Calculated properties

Formula  Symmetry  Case  Method  Result
β-vanadyl phosphate  -  -  r²SCAN  ρ_calc 3.23 g/cm^3; E_compound − E_competing phases -72 meV atom⁻¹; E_coh per atom 5.61 eV atom⁻¹
PtZnGe  F-43m  -  r²SCAN with spin-orbit coupling  r2SCAN mean spin splitting at E_F 218 meV
ReGa4  Im-3m  -  isotropic Eliashberg theory in PBEsol  superconducting critical temperature T_c from the isotropic Eliashberg equations 3.4 K
SrCaCu4Si4  P4/mmm  -  r²SCAN  volume per atom 17 Å³/atom
KAuS2  P4/mbm  -  r²SCAN  static dielectric constant 9
Ti2B2N  R-3m  -  isotropic Eliashberg theory in PBEsol  superconducting critical temperature T_c from the isotropic Eliashberg equations 6.4 K
Tl3GaF6  Fm-3m  -  r²SCAN  ρ_calc 7.30 g/cm^3; E_compound − E_competing phases 32 meV atom⁻¹; E_coh per atom 3.77 eV atom⁻¹
ZnNbVO6  Cm  -  HSE  theoretical band-gap energy 3.8 eV
Ca2TlN  R-3m  -  DFT-LDA  magnetic moment per atom 0.0 μB/atom
WMoSeS3  P3m1  -  HSE  theoretical band-gap energy 1.7 eV
double perovskite calcium orthotellurate  -  -  r²SCAN  volume per atom 13 Å³/atom
LuAl2B6  P6/mmm  -  GGA-PBEsol  ρ_calc 5.91 g/cm^3; DOS at the Fermi level 0.17 per eV per atom
KF3  Pnnm  -  r²SCAN  volume per atom 17 Å³/atom
KNaSb2S4  P1  -  HSE  theoretical lowest direct bandgap 2.06 eV
CaCdTl4  Cmmm  wavelength: 300, thickness: 10  GGA-PBEsol  minimum plasma energy over polarizations 5.47 eV; R(300 nm) 63 %; plasmonic figure of merit −ε′/ε″ at 300 nm 1.27; L* 92; a* -1; CIE 1976 colour parameter b* 0.00
NaBaSb  Pnma  -  HSE  theoretical band-gap energy 1.4 eV
YThSbP  R3m  -  r²SCAN  volume per atom 27 Å³/atom
MgPd4In2Si  P4/mmm  -  r²SCAN  volume per atom 16 Å³/atom
PbIn2Se4  R-3m  -  HSE  theoretical band-gap energy 0.7 eV
ZrTaN2  R-3m  -  r²SCAN  volume per atom 11 Å³/atom
CaAsO2Cl  P21/m  -  r²SCAN  volume per atom 18 Å³/atom
RbNbB2O6  Cc  -  HSE  theoretical lowest direct bandgap 5.20 eV
La3GaCl3  Pm-3m  -  r²SCAN+rVV10  volume per atom 30 Å³/atom
Li2HPO4  Pnma  -  r²SCAN  static dielectric constant 5